Computed values

Compound; Space group; Case; Theory; Remark; Result
RbLi2Bi3Se3S3; C2/m; -; r²SCAN+rVV10; -; E_f -0.85 eV/atom
NaPtGa2; P-3m1; (0001) surface plane; r²SCAN+rVV10; -; surface formation energy 0.28 J/m²
Pb2Sc14N10S3; P-6m2; -; r²SCAN; -; "crystallographic density D_x 5.20 g/cm³; ΔE vs. competing phases 41 meV atom⁻¹"
Sc15As8; P-4m2; -; r²SCAN; -; "crystallographic density D_x 4.54 g/cm³; ΔE vs. competing phases 4 meV atom⁻¹; E_coh per atom 4.77 eV/atom; density of states at the Fermi level 0.51 per eV per atom"
Co2Pt2N; I4/mmm; -; r²SCAN; -; "crystallographic density D_x 14.54 g/cm³; ΔE vs. competing phases 231 meV atom⁻¹; E_coh per atom 5.00 eV/atom; density of states at the Fermi level 0.51 per eV per atom"
ZnSc3Ga5TiO15; C2/m; -; r²SCAN; -; "crystallographic density D_x 4.89 g/cm³; ΔE vs. competing phases 25 meV atom⁻¹; E_coh per atom 5.72 eV/atom"
Li2Ca2MgSn2Te6; R-3m; -; DD-RSH-CAM with spin-orbit coupling; -; calculated band gap 1.28 eV
MgTiVO4; P4122; (001) surface; r²SCAN; on (001), N next to Mg and V, H to Mg; final-state energy for NH3 dissociation onto adjacent sites (r2SCAN) -1.49 eV
AlB3O6; P6_3/mmc; -; r²SCAN+rVV10; -; calculated band gap 5.62 eV
KCu6O8; C2/m; (001) surface plane; r²SCAN+U+rVV10; may be polar; surface formation energy 0.31 J/m²
Co2ScO2(BO3); Pbam; -; r²SCAN; -; E_f -2.30 eV/atom
RhPdIn2; Fm-3m; (110) surface; r²SCAN; -; electron work function 4.60 eV